First-principles data

When B1 lanthanum monotelluride is calculated with anisotropic Eliashberg theory in PBEsol, the superconducting transition temperature from anisotropic Eliashberg theory is 0.2 K. In experiments on it, the superconducting temperature is 1.48 K (NaCl type).

When NaTl3 (space group Pm-3m) is calculated with anisotropic Eliashberg theory in PBEsol, the superconducting transition temperature from anisotropic Eliashberg theory is 4.7 K.

We ran anisotropic Eliashberg theory in PBEsol on cubic NiAsSe (space group No. 198) and found that its superconducting transition temperature from anisotropic Eliashberg theory is 0.0 K.